DFT results

H_i near the Al₂O₃/InP(001) interface with In termination (1.5 Å into the InP from interface 2, the lower cation-terminated (001) face of InP against Al2O3, bonded to 1 P at charge +1, bonded to 2 In at charge -1) was studied in HISS (remark: one site in one model; one charge is only metastable; the same calculation in HSE06 missed its lab check), where its +1/0 CTL relative to the InP VBM equals 2.06 eV, its +1/-1 CTL relative to the InP VBM equals 1.91 eV and its 0/-1 CTL relative to the InP VBM equals 1.76 eV.
A nearest-neighbor Te_P–Si_Ga pair in GaP (gallium phosphide) (charge +1, spin 1/2, about C3v symmetry, nucleus: Te with 3 Ga at 2.64 Å and 1 Si at 2.87 Å, part of the defect, 2.87 Å from the atom with the most spin) was studied in DD-PBE0 on HSE06 geometries (remark: this charge is never the stable one), where its spin-up minus spin-down electron count in the atom's Voronoi cell equals 0.034 electrons.
w-ZnO with 12.5% Ga and 6.25% compensating vacancies on the cation sublattice (single-domain, fully relaxed Zn₃₉Ga₆O₄₈ supercell, one special quasi-random structure) was studied in LDA (remark: not checked against measurements), where its stiffness tensor element c11 equals 188 GPa, its stiffness tensor element c12 equals 113 GPa, its stiffness tensor element c13 equals 96 GPa, its stiffness tensor element c33 equals 188 GPa and its stiffness tensor element c44 equals 37 GPa.
Within HSE06 on r2SCAN geometries, a Ga atom (bonded to 4 O; 3.79 Å from the defect) at an O vacancy (charge +2; the missing O was bonded to 1 In and 2 Ga; nearest metals Ga at 1.8 Å, In at 2.1 Å, Ga at 2.6 Å, Ga at 3.2 Å and In at 3.3 Å) in amorphous In-Ga mixed oxide with a molar In-to-Ga ratio of 1:2 (remark: such values missed their lab check; a learned potential made the glass; includes a lasting rearrangement of the glass) is found to have a ⁷¹Ga NMR quadrupolar coupling parameter C_Q of 10.3 MHz.